wurtzite zinc monoxide (P6_3mc), nitrogen–sodium defect pair (N_O–Na_Zn), q = +2, S = 1, approximate C1 symmetry by PBEsol on HSE06 geometries (remark: such values missed their lab check; not corrected for spin contamination; values under 150 MHz may be the supercell's) => ZFS parameter D (spin-spin only) 27363 MHz, absolute value of the rhombic ZFS parameter E (spin-spin part) 73 MHz
baddeleyite (zirconium(IV) oxide), carbon–magnesium defect pair (C_O–Mg_Zr), Q = 0, S = 1, O site, CN 3, avg. d(O–Zr) = 2.09 Å, ~C1 by HSE06 hybrid DFT (remark: such values missed their lab check; not corrected for spin contamination; values under 150 MHz may be the supercell's) => ZFS parameter D (spin-spin only) 15988 MHz, absolute value of the rhombic ZFS parameter E (spin-spin part) 128 MHz
4H-SiC (P63mc), Mg on Si's site next to Mg on Si's site, 4H polytype, charge +1, spin 5/2, on the hexagonal site of Si and the quasi-cubic site of Si, about Cs symmetry by DD-PBE0 on HSE06 geometries (remark: such values missed their lab check; not corrected for spin contamination; values under 150 MHz may be the supercell's) => ZFS parameter D (spin-spin only) -218 MHz, absolute value of the rhombic ZFS parameter E (spin-spin part) 52 MHz